Computed values

HSE06 (relaxed in HSE06) run on interstitial H in amorphous In-Zn oxide (In:Zn = 1:5) (remark: a learned potential made the glass; not checked against measurements; some of its traps are shallow in r2SCAN, and may ionise in a larger cell) finished: SD over sites of E(OH beside 2 trapped e⁻) − E(hydride) at q = -1 = 0.44 eV
DD-PBE0 run on interstitial H in a non-crystalline In-Hf-Zn mixed oxide (In:Hf:Zn = 3:1:2 by moles of metal) (remark: a learned potential made the glass; not checked against measurements; some of its traps are shallow in r2SCAN, and may ionise in a larger cell) finished: SD over sites of E(OH beside 2 trapped e⁻) − E(hydride) at q = -1 = 0.31 eV